Calculated properties

Q: What does r²SCAN+U give for O4WY [Cmmm]?
A: The mass density is 7.13 g/cm^3 and the E_hull (compound itself excluded from the hull) is 74 meV per atom.

Q: What does r²SCAN give for AuGaO4Zr [C2/m]?
A: The mass density is 7.01 g/cm^3, the E_hull (compound itself excluded from the hull) is 101 meV per atom and the atomisation energy per atom is 5.60 eV atom⁻¹.

Q: What does r²SCAN give for CMo3Ta3 [P4/mmm]?
A: The mass density is 13.40 g/cm^3, the E_hull (compound itself excluded from the hull) is 46 meV per atom and the N(EF) is 0.44 per eV per atom.

Q: What does r²SCAN+rVV10 give for F2Ru3Se5 [P21/c]?
A: The mass density is 7.15 g/cm^3, the E_hull (compound itself excluded from the hull) is 71 meV per atom, the atomisation energy per atom is 4.36 eV atom⁻¹ and the N(EF) is 0.21 per eV per atom.

Q: What does r²SCAN+rVV10 give for HgMgSSe [R3m]?
A: The mass density is 5.44 g/cm^3, the E_hull (compound itself excluded from the hull) is 99 meV per atom and the atomisation energy per atom is 2.96 eV atom⁻¹.

Task: estimate the r²SCAN+U+rVV10 result for Bi2CoO6Sn [P21/c].
Answer: mass density 8.74 g/cm^3 and E_hull (compound itself excluded from the hull) 41 meV per atom

Task: estimate the r²SCAN+rVV10 result for Sb2Si2Te [P21/m].
Answer: mass density 4.81 g/cm^3, E_hull (compound itself excluded from the hull) 66 meV per atom and atomisation energy per atom 3.53 eV atom⁻¹

Task: estimate the r²SCAN result for ErO9Ru3 [P-3m1].
Answer: mass density 6.22 g/cm^3 and E_hull (compound itself excluded from the hull) 50 meV per atom

Q: What does r²SCAN give for FeNi2V5 [P-4m2]?
A: The mass density is 7.24 g/cm^3, the E_hull (compound itself excluded from the hull) is 42 meV per atom, the atomisation energy per atom is 4.79 eV atom⁻¹ and the N(EF) is 1.11 per eV per atom.

Task: estimate the r²SCAN result for GeO3Pt [C2/c].
Answer: mass density 9.90 g/cm^3, E_hull (compound itself excluded from the hull) 82 meV per atom, atomisation energy per atom 4.83 eV atom⁻¹ and N(EF) 0.05 per eV per atom

Task: estimate the r²SCAN result for PbSi6 [P-3m1].
Answer: mass density 4.04 g/cm^3, E_hull (compound itself excluded from the hull) 22 meV per atom, atomisation energy per atom 4.38 eV atom⁻¹ and N(EF) 0.10 per eV per atom

Task: estimate the r²SCAN+rVV10 result for ZnIn2SnSb4 [I-4].
Answer: mass density 5.69 g/cm^3, E_hull (compound itself excluded from the hull) 4 meV per atom and atomisation energy per atom 2.84 eV atom⁻¹